First-principles data

According to RPBE//r2SCAN+rVV10, the reaction Ge(hfac)4* + 4 H* (on O) → Ge vacancy holding 4 H + Ge(hfac)4(g) at a top Ge atom (originally bonded to 5 O) on clean GeO2(110) (rutile) (1.43 nm² surface cell) (remark: not checked against measurements; a state may be metastable; crowded by its periodic images; sensitive to the slab's thickness) has an energy change on desorption of the etch product of -1.29 eV.
According to G0W0@ωB97X-D3(BJ)//ωB97X-D3(BJ), gaseous InMe2Ph (name: dimethyl(phenyl)indium) has an electron binding energy of occupied level 1, numbered downward from the highest with degenerate levels taken together of 9.0 eV.
According to r2SCAN ΔSCF, the indium–boron complex (In(Ga)–B(Ga)) in hexagonal GaN (charge 0, atom: N with 1 B at 1.62 Å, 2 Ga at 1.98 to 1.99 Å and 1 In at 2.14 Å, 1.6 Å from the defect) (remark: such values missed their lab check) has a change in nitrogen 1s binding energy from its perfect-crystal value of 0.05 eV, an initial-state component of the nitrogen 1s XPS chemical shift, referenced to the defect-free host of 0.09 eV and a final-state relaxation contribution to the N 1s BE shift from the perfect-lattice value of -0.04 eV.
At the DD-PBE0 level, an O vacancy holding one H in amorphous In-Si oxide (In:Si = 5:1) (remark: a learned potential made the glass; not checked against measurements) shows a standard deviation of the per-H reaction energy for H uptake by the vacancy from H2 gas across sites, charge state 0 when empty, +1 when filled, E_F at the conduction band minimum of 0.54 eV and a standard deviation of the per-H reaction energy for H uptake by the vacancy from H2 gas across sites, charge state +2 when empty, +1 when filled, E_F at the conduction band minimum of 0.58 eV.
At the r2SCAN+rVV10 level, a threefold-coordinated Si with two C and one O neighbours near the SiO2/3C-SiC(001) interface (0.8 Å into the 3C-SiC from interface 2, total charge 0, reaction: Si• + H2 → Si-H + H) (remark: one path at one site in one model; the same calculation in HSE06 missed its lab check) shows an activation barrier in the forward direction of 1.27 eV, an energy of the transition state relative to the final state of 0.06 eV and a reaction energy (negative = exothermic) of 1.21 eV.
According to r2SCAN, lead incorporated on the aluminum sublattice in alpha-Al2O3 (ground-state configuration in each charge state) (remark: not checked against measurements) has a relaxation volume of the defect with charge 0 of 15.7 Å3.
According to ωB97X-D3(BJ), the reactant complex of the gas-phase abstraction Ir(Me-amd)(CO)2 + H → Ir(CH3NC(CH3)NCH2)(CO)2 + H2 (doublet; Me-amd: N,N'-dimethylacetamidinate) has an entropy relative to the separated reactants at 298 K and 1 bar of -104.7 J/(mol K), an Ir–H distance for the extra bond between the two reactants of 1.63 angstrom, a Mayer bond index of the additional Ir–H bond joining the two reactants of 0.86, a total Hirshfeld charge of the reactant 1 fragment of 0.07 e and an excess of spin-up over spin-down electrons on the first reactant's atoms of 0.86.
At the r2SCAN ΔSCF level, the lithium–lanthanum complex (Li(i)–La(Hf)) in monoclinic HfO2 (charge 0, atom: Li with 4 O at 1.82 to 1.99 Å and 4 Hf at 2.50 to 2.82 Å, part of the defect) (remark: such values missed their lab check, which had only other elements) shows a ΔE_B(Li 1s) relative to Li_Hf (q = -3) of 0.82 eV, an initial-state contribution to the Li 1s core-level shift relative to substitutional Li on the Hf site in charge state -3 of 1.54 eV and a final-state relaxation contribution to the Li 1s BE shift (reference: Li on the Hf sublattice at charge -3) of -0.72 eV.
According to harmonic transition-state theory on RPBE//rev-vdW-DF2, the loss of one H atom from adsorbed CH3CH2OH to the Ru(0001) surface, leaving CH2CH2OH* and H*, at a chlorine precoverage of 5.9 atoms per nm² (surface cell area 1.02 nm²) (remark: the barrier may be too high, as the path starts above the reactants' lowest state; any barrier to entering the layer is left out) has a base-10 logarithm of the reaction probability per incident gas molecule at 300 °C, if not blocked by the layer of -14.1.
At the LAK on r2SCAN+rVV10 geometries level, 2H-MoSe2 (P63/mmc) with Ti on 4.17% of the Mo sites (6.7×10²⁰ cm⁻³) (bulk layered crystal, periodic array of neutral dopants, at the undoped r2SCAN+rVV10 lattice, no spin-orbit coupling) (remark: the same calculation in HSE06 missed its lab check) shows a computed energy gap change due to doping, between the band edges of host character of -0.086 eV.
According to LAK + Landauer transport, the Σ59 (7-13)[11-2] symmetric tilt grain boundary in bcc W (remark: the same calculation in r2SCAN missed its lab check) has a Sharvin-corrected specific resistance of 1.50 fΩ m², a mean electron reflection probability of 53.1 % and a G/A (Landauer) of 0.3533 ×10¹⁵ S/m².
According to RPBE on r2SCAN geometries, iridium diffusing by the vacancy mechanism in VN in P-6m2, hexagonal (occupying the V lattice site, associated with a missing V atom) (remark: not checked against measurements; activation energies built on it missed their lab check) has a diffusion barrier along [001] of 2.87 eV, an upper bound on the migration barrier for three-dimensional diffusion of 3.02 eV and an energy of the highest solute–vacancy exchange transition state above the lowest-energy solute–vacancy pair of 0.66 eV.
According to HSE06, gold incorporated on the antimony sublattice in rhombohedral Sb2Te3 (remark: this charge state isn't settled) has a nearest-neighbour Au–Te distance, charge state -2 of 2.67 angstrom and a gold displacement from the lattice site in the -2 charge state of 1.25 angstrom.
At the RPBE//rev-vdW-DF2 level, the reaction Ir(Me-amd)(CO)2* → Ir(Me-amd)(CO)* + CO* on Ir(111) precovered with 23.0 B per nm² (1.61 nm² cell, Me-amd: N,N'-dimethylacetamidinate) (remark: the layer has a lower arrangement that the search missed; the surface itself rearranges; the search may have missed a lower arrangement of the layer; the path may rise further; only an estimate, as no saddle converged) shows an apparent activation energy relative to the gas-phase reactant of -1.25 eV.
According to HSE06, an O vacancy with added NH near the interface of SiO2 on Si(001) (model 2) (0.2 Å into the a-SiO2 from interface 1) (remark: one site in one model; the passivant doesn't stay bonded at the defect) has a net spin magnetic moment in charge state -2 of 0.00 μB.
At the r2SCAN+rVV10//rev-vdW-DF2 level, CCN(ads) → CN(ads) + C(ads) on Pt(111) (remark: not checked against measurements) shows a ΔE_r (each adsorbed species calculated separately) of -0.02 eV.